DFT results

We ran r2SCAN50 on LaCN₂Br (space group P2₁/m, no. 11) (fixed LaCN₂Cl cell) and found that its calculated smallest direct gap is 7.680 eV.